Simulation summary

When diffusion of hafnium-site lanthanum via hafnium vacancies in polar orthorhombic hafnium oxide (q = -5) is calculated with HSE06 hybrid DFT (remark: The r2SCAN search in 96 sites also met a path whose top is at only about 2.7 eV; this method missed its lab check), the migration energy barrier E_m within the (0 1 0) plane is 3.18 eV.
When the (010) face of CrTi2O5 [P-1] (terminated by Cr2O2 over O and, on the other side, terminated by O over O and 2 Ti) is calculated with r²SCAN+U, the average surface energy of the two slab faces is 1.25 J m⁻² and the tensile surface stress averaged over both faces and all in-plane directions is 0.4 N/m.
When the lanthanum–vacancy complex (La_Zr–V_O) in monoclinic zirconia [P21/c] is calculated with HSE06 hybrid DFT (remark: the host may rearrange around La_Zr(+2)), the pairing energy for Fermi level at the host's own trapped hole's level (positive means attraction) is 0.28 eV.
When an isolated Mn solute atom in YbAuIn [P-62m] is calculated with r2SCAN meta-GGA (remark: it replaces Au; with a chemical potential of -1.16 eV for the replaced atom), the E_sol relative to the pure solute element is 0.13 eV.
We ran r²SCAN+rVV10 on the (01-1) face of C20H32CdN4O6S2 [P-1] (terminated by H (out of C2O2NH2) over H, 2 H (out of NH2), C2H (out of C3H3), CH2 (out of C3H3), N (out of NH2), 3 H, H, H, C2O2NH (out of C2O2NH2) and C2OH2) and found that its surface energy σ is 0.1 J m⁻².
We ran r2SCAN meta-GGA on the neutral iridium vacancy (V_Ir) in ThIrAl [P-62m] (Wyckoff 2d, x = 1/3, y = 2/3, z = 0.5, iridium-rich growth) and found that its formation energy E_f is 2.7 eV.
When the molybdenum–silicon complex (Mo_In–Si_In) in cubic indium oxide is calculated with HSE06 hybrid DFT, the pairing energy for Fermi level at the host's own trapped hole's level (positive means attraction) is -0.29 eV, the pairing energy for E_F at midgap (positive means attraction) is -0.29 eV, the pairing energy for E_F at the CBM (positive means attraction) is -0.01 eV and the pairing energy for neutral pair from neutral constituents (positive means attraction) is -0.01 eV.
When interstitial H next to interstitial H in HfZrO4 [Pc] (an ordered alloy) is calculated with HSE06 hybrid DFT, the pairing energy for Fermi level at the host's own trapped hole's level (positive means attraction) is -0.14 eV, the pairing energy for E_F at midgap (positive means attraction) is -0.14 eV, the pairing energy for E_F at the CBM (positive means attraction) is 0.35 eV and the pairing energy for neutral pair from neutral constituents (positive means attraction) is 2.77 eV.
When the (100) face of double perovskite Ba2MgMoO6 (terminated by half a plane of Ba over O, from the bulk band edges) is calculated with HSE06 hybrid DFT, the valence band maximum below the vacuum level is 4.9 eV.
When the carbon–rhenium complex (C_S–Re_W) in tungstenite (tungsten disulfide) [P63/mmc] is calculated with r2SCAN meta-GGA, the energy of the lowest-lying structure found with net charge -1 and pair distance 3.96 Å, referenced to the closest pair is 0.32 eV, the energy of the lowest-lying structure found with net charge -1 and pair distance 4.6 Å, referenced to the closest pair is 0.78 eV and the energy of the lowest-lying structure found with net charge -1 and pair distance 5.06 Å, referenced to the closest pair is 0.27 eV.
We ran r²SCAN with HSE06 band edges on molybdenum on the thorium site (Mo_Th) in Rb4ThMo4O16 [C2/c] (in the growth regime where the defect forms most readily) and found that its energy of defect formation with the Fermi level at the gap centre is 1.30 eV.
When zirconium substituting for scandium (Zr_Sc) in lithium scandate [I41/amd] (in the growth regime where the defect forms most readily) is calculated with r²SCAN with HSE06 band edges (remark: further charges may be stable), the energy of defect formation with the Fermi level at the gap centre is -1.57 eV.
We ran HSE06 hybrid DFT on the (10-14) face of ZnMn3O7 [R-3] (terminated by half a plane of O over O, half a plane of Zn, Mn, half a plane of O and Mn, from the bulk band edges) and found that its valence band maximum below the vacuum level is 7.9 eV.
When the nitrogen–vacancy complex (N_P–V_P) in ZB indium phosphide is calculated with r2SCAN meta-GGA, the (1+/3+) transition level above the valence band is -0.02 eV and the (1-/1+) transition level above the valence band is 0.72 eV.
When a random alloy of ZnO0.969S0.031 [F-43m] is calculated with HSE06 hybrid DFT, the computed band gap E_g is 2.4 eV.
We ran r²SCAN+rVV10 on a random mixed crystal of Mg0.629Hg0.371Te [F-43m] and found that its volume is 34 Å³/atom.
We ran r²SCAN with HSE06 band edges on zinc on the silicon site (Zn_Si) in Ag2ZnSiSe4 [I-4] (in the growth regime where the defect forms most readily) (remark: further charges may be stable) and found that its formation energy in the +1 charge state with the Fermi level at the valence band maximum is 2.04 eV, its formation energy in the -1 charge state with the Fermi level at the valence band maximum is 1.97 eV and its formation energy in the -2 charge state with the Fermi level at the valence band maximum is 3.06 eV.
We ran r2SCAN meta-GGA on the (112) surface of Si2BAs [I-42d] (ending in Si over Si and BAs, from the bulk band edges) and found that its valence band maximum below the vacuum level is 5.2 eV.
When the cadmium vacancy (V_Cd) in Cu2CdGeSe3S [Cm] (in the growth regime where the defect forms most readily) is calculated with r²SCAN with HSE06 band edges, the energy of defect formation with the Fermi level at the gap centre is 1.10 eV.
We ran DD-RSH-CAM on F on O's site in tetragonal BaO2 [I4/mmm] (remark: further charges may be stable) and found that its (1-/0) acceptor level above the valence band is 2.25 eV and its (1-/0) acceptor level below the conduction band is 3.39 eV.
When the (110) face of antiperovskite Fe3RhN (terminated by half a plane of Fe over FeRhN) is calculated with r2SCAN meta-GGA, the local magnetic moment of the topmost Fe atoms is 2.89 Bohr magnetons and the local magnetic moment of the topmost Rh atoms is 1.12 Bohr magnetons.
When As on Se's site in RuMo2Se4 [P-1] (site 2i at 0.12 0.28 0.88) is calculated with r²SCAN with HSE06 band edges, the (1-/0) acceptor level above the valence band is 0.16 eV and the (1-/0) acceptor level below the conduction band is 0.76 eV.
When the (111) face of Pd3In [Pm-3m] (terminated by Pd3In over Pd3In) is calculated with r2SCAN meta-GGA, the half the trace of the surface stress tensor (tensile positive) is 1.8 N/m.
We ran r²SCAN with HSE06 band edges on Se on Ga's site in CaGa2Se4 [Fddd] (site 32h at 0.08 0.3 0.25, in the growth that favours it most) and found that its formation energy in the +3 charge state with the Fermi level at the valence band maximum is 0.23 eV, its formation energy in the +2 charge state with the Fermi level at the valence band maximum is 0.51 eV, its formation energy in the +1 charge state with the Fermi level at the valence band maximum is 0.62 eV, its formation energy in the -1 charge state with the Fermi level at the valence band maximum is 2.83 eV, its formation energy in the -2 charge state with the Fermi level at the valence band maximum is 5.26 eV and its formation energy in the -3 charge state with the Fermi level at the valence band maximum is 7.53 eV.
When N on O's site in LaTaO4 [Cmc21] (site 4a at 0 0.47 0.39) is calculated with r²SCAN with HSE06 band edges (remark: The perfect crystal gains by a distortion that a defect or a carrier set off in another calculation, so it is probably unstable at 0 K, and these numbers are for the undistorted form), the zero-phonon line energy E_ZPL for capture of an electron by the defect with charge 0 is 3.13 eV, the Franck-Condon shift d_FC for capture of an electron by a center of charge 0 is 1.35 eV, the ⟨ħω⟩ (e⁻ capture, initial q = 0) is 54 meV, the lower bound on the Huang–Rhys factor S for electron capture in charge state 0 is 24.9, the configuration-coordinate crossing-point barrier for electron capture by the 0 charge state is 0.59 eV and the E_em (radiative e⁻ capture, initial charge 0) is 1.78 eV.
When selenium substituting for phosphorus (Se_P) in LaSiP3 [P21/c] (Wyckoff 4e, x = 0.32, y = 0.71, z = 0.74) is calculated with HSE06 hybrid DFT (remark: further charges may be stable), the (0/1+) donor level above the valence band is 1.25 eV and the (0/1+) donor level below the conduction band is 0.02 eV.
We ran r²SCAN+rVV10 on the (001) face of RbFeS2 [Immm] (terminated by Rb over S) and found that its half the trace of the surface stress tensor (tensile positive) is 0.3 N/m.
We ran r²SCAN with HSE06 band edges on the oxygen vacancy (Vac_O) in calcium metavanadate [C2/m] (4i position, fractional coordinates 0.09, 0, 0.73) (remark: further charges may be stable) and found that its zero-phonon line energy E_ZPL for capture of an electron by the defect with charge +2 is 2.26 eV, its Franck-Condon shift d_FC for capture of an electron by a center of charge +2 is 1.00 eV, its ⟨ħω⟩ (e⁻ capture, initial q = +2) is 49 meV, its lower bound on the Huang–Rhys factor S for electron capture in charge state +2 is 20.4, its configuration-coordinate crossing-point barrier for electron capture by the +2 charge state is 0.39 eV and its E_em (radiative e⁻ capture, initial charge +2) is 1.26 eV.
When the (0001) surface of Mg2Ni3Si [R-3m] (ending in half a plane of Si over Mg) is calculated with r2SCAN meta-GGA, the surface energy σ is 1.9 J m⁻².
We ran r2SCAN meta-GGA on the (100) surface of BaTeF6 [Fdd2] (ending in F over F and Ba) and found that its surface energy σ is 0.3 J m⁻².
We ran HSE06 hybrid DFT on the (110) face of Mg2HgCdS4 [I-42m] (terminated by HgCdS2 over Mg2S2, from the bulk band edges) and found that its electron affinity (EA) is 4.5 eV.
We ran r2SCAN meta-GGA on the (10-1) face of HP2-silicon disulfide (terminated by Si over 4 S, from the bulk band edges) and found that its valence band maximum below the vacuum level is 7.2 eV.